Simulation summary

At the r2SCAN on r2SCAN+rVV10 geometries level, a C atom (in C2H2F3O2; bonded to 3 F and C) of reacted CF3COOH (turned into C2H2F3O2 (with H from the slab, on Si)) on Si(111), with one H on each top Si atom (coverage 0.87 per nm²) (remark: other products may be lower) shows an initial-state Bader charge of C (no core hole) of 1.83 e, a Q_Bader of C (final state, incl. core-hole charge) of 0.90 e and a screening electrons gained by the adsorbate with the core hole (Bader count, which overstates charge transfer) of 0.11.
According to r2SCAN+rVV10, a lone Mn ad-atom directly on GaAs(110), with no layer in between (remark: this method missed its lab check on barriers) has an adatom migration barrier for hopping in the most favorable direction of 0.366 eV and an E_a for hopping along the second-fastest diffusion direction of 1.192 eV.
At the rev-vdW-DF2//r2SCAN+rVV10 level, the ligand transfer F* + SiCl2(CH3)2 → Cl* + SiFCl(CH3)2, which hands Cl to a top Li atom (originally bonded to 5 F) on (100) LiF surface (1.18 nm² surface cell) (remark: not checked against measurements; the product has a lower form) shows an energy change of reaction, separated reactants to products after desorption of 1.39 eV and a desorption energy of the product molecule of 0.93 eV.
At the r²SCAN level, gallium antimonide (space group #216) (shear plane (001), shear direction [100], remaining stresses zero) shows a linear-elastic shear modulus of 43 GPa.
According to HSE, Co_Si in zincblende SiGe (space group #216) (an ordered alloy, charge -2, spin 3/2, about Td symmetry, nucleus: Si with 4 Ge at 2.39 to 2.40 Å, 7.86 Å from the atom with the most spin, mean of 12 alike) (remark: the isotropic part lacks core polarization) has an eigenvalue of A(²⁹Si) closest to zero of -1.25 MHz, an intermediate-magnitude principal value of the ²⁹Si hyperfine tensor of -1.29 MHz and a largest-magnitude principal component of A(²⁹Si) of -1.92 MHz.
At the rev-vdW-DF2 level, the band of the skeletal bend at N bonded to two C and Ge (mixed with the motion of the slab's own bonds; skeletal bend at Ge bonded to three Ge and N; the lower in wavenumber of 2 such; one mode per cell) at the reacting site after the step Ge-H* + Hf(NEtMe)4 → Ge-NEtMe* + HfH(NEtMe)3 on Ge(100)-(2×1), with one H on each dimer atom (1.3 nm² cell) (remark: the product may have lower forms) shows a harmonic frequency of 301 cm-1.
At the LC-ωPBE-D3(BJ)/SMD//B3LYP-D4 level, the aqueous cleavage of the Si-O bond of Si(OH)F2-OSi(OH)3 (a cluster model of SiO2) by HF with HCl (3 further explicit waters, etchant at 1 mol/L, its parts already together, associative path) (remark: this method missed its lab check) shows a Gibbs free energy change from the separated reactants to the product complex at 25 °C of 22.9 kJ/mol.
According to HSE06 ΔSCF on r2SCAN+rVV10 geometries, a Sn atom (bonded to 3 Cl, and to 2 O of the surface) of intact adsorbed SnCl4 on bare α-Al2O3(0001) (coverage 0.73 per nm²) (remark: its lab check passed, but had no case like this; partly dissociated, with a bond stretched by over 18%; its calibration, in a metal, may not carry over; at best metastable, as a reacted form is lower; less sure, as electrons probably drifted into a level that the hole pulls down) has a BE(Sn 3d5/2) relative to E_vac of the surface prior to adsorption (single-line experimental calibration) of 492.90 eV.
At the LC-ωPBE-D3(BJ)/SMD//B3LYP-D4 level, H2F3⁻-mediated Si–N bond scission in the SiCN model cluster Si(CH3)2(NH2)-NHSiH3 in water (associative pathway, 3 additional explicit waters, etchant concentration 1 mol/L) (remark: this method missed its lab check; in ωB97M-V/SMD it lies below a neighboring minimum, so is no barrier from that side) shows a Gibbs free energy of the fourth transition state (Si-N bond cleavage) relative to the separated reactants at 25 °C of -8.7 kJ/mol.
According to r2SCAN+rVV10 + transition-state theory with a kT/h prefactor, a Si dangling bond (backed by two C and one O) near the interface of SiO2 on 3C-SiC(001) (0.8 Å into the 3C-SiC from interface 1, total charge 0, reaction: Si• + H2O → Si-OH + H) (remark: one path at one site in one model; the bonds that change differ from those named; a higher saddle may be missing; more than one step, with one saddle converged; the products have a lower arrangement; not checked against measurements) has a base-10 logarithm of the reverse rate constant (s⁻¹) including zero-point energy at 125 °C of 5.1 and a base-10 logarithm of the reverse rate constant (s⁻¹) including zero-point energy at 400 °C of 8.5.
At the rev-vdW-DF2 level, adsorbed H atom on δ-phase Ni2Si(100) (setting b < a < c) with Ni termination and a precoverage of 1.9 Cl per nm² (surface cell area 1.05 nm²) shows a d_min(H–Ni), adsorbate H to surface Ni of 1.61 Å.
According to r2SCAN+rVV10, In at the coherent Cu(111)/bilayer h-BN interface (most stable site, solute coverage 1 atom per 0.66 nm², 1:1 coincidence cell, 0° rotation, BN strained 0.7% and 0.7%) (remark: an idealized interface, with no sites tried inside the BN) has a distance between the indium solute and its closest copper neighbor of 2.60 Å, a distance between the indium solute and its closest nitrogen neighbor of 2.92 Å, a distance between the indium solute and its closest boron neighbor of 3.25 Å, a net atomic charge of the In solute (Bader) of 0.38 e, an atomic magnetic moment of the In solute, Hirshfeld partitioning of 0.00 μB and a Voronoi atomic volume of segregated In of 15.8 Å^3.
According to HSE06 on r2SCAN geometries, a Zn atom (bonded to 4 O; 3.79 Å from the defect) at an O vacancy holding one H (charge +1; as H on metal; the missing O was bonded to 1 Ga and 3 Zn; nearest metals Zn at 1.7 Å, Zn at 2.0 Å, Ga at 2.1 Å, Zn at 2.9 Å and Ga at 3.4 Å) in non-crystalline Ga-Zn oxide of metal composition Ga:Zn = 1:1 (remark: such values missed their lab check; a learned potential made the glass) has a ⁶⁷Zn quadrupole coupling constant (C_Q) of -23.7 MHz.
According to PBEsol on HSE06 geometries, the Sn_Si–Cu_i pair in α-quartz silica (charge +2, spin 1/2, about C1 symmetry, nucleus: Si with 4 O at 1.57 to 1.68 Å, 2.75 Å from the atom with the most spin) (remark: the isotropic part lacks core polarization) has a ²⁹Si isotropic hyperfine coupling constant of 4.67 MHz and an anisotropic ²⁹Si hyperfine constant b (A∥ = a + 2b) of -0.41 MHz.
According to r2SCAN+rVV10, ZrO2:(Al,Ta) in the polar Pca2₁ phase, on 6.25% and 6.25% of cation sites respectively (coherent with the (001) plane of the polar phase at -2% biaxial strain, in its own most stable orientation, one SQS supercell (Zr28Al2Ta2O64)) has an effective number of nearest neighbors of O of 3.2 and a mean bond distance of O to its bonded neighbours of 2.116 Å.
At the DD-PBE0 level, Cl-doped amorphous In-Zn-O (one Cl_O, In:Zn = 1:5) (remark: a learned potential made the glass; not checked against measurements; the sites that gave a value needn't be typical) shows a standard deviation over sites of the reaction energy for filling the O vacancy from ½Cl2 (charge 0 when empty, +1 when filled, Fermi level at the CBM) of 0.29 eV and a standard deviation over sites of the reaction energy for filling the O vacancy from ½Cl2 (charge +2 when empty, +1 when filled, Fermi level at the CBM) of 0.39 eV.